Computed values

## HfTaS2Se2 (C2/m), two-dimensional (2D) nanosheet, layer count 2
r²SCAN+rVV10+SOC results
energy of cleavage: 0.37 J/m^2

## monoclinic Hf$_{2}$VSnSe$_{8}$ (P2/m, No. 10), ultrathin sheet, 1-layer-thick film
rVV10 results
remark: not the ground state
energy of cleavage: 0.41 J/m^2

## orthorhombic Ni$_{2}$BiS (Pmma, No. 51), ultrathin sheet, 2-layer
r²SCAN+rVV10 results
energy of cleavage: 0.51 J/m^2

## ZnSnO3 (R3m), sheet, 2 layers
rev-vdW-DF2 results
energy of cleavage: 0.44 J/m^2